Calculated properties

* Ni$_5$Co (Amm2, #38): EAM (force field) (remark: without LO-TO splitting) highest phonon wavenumber at q = 0 (without LO–TO splitting) 311 cm^-1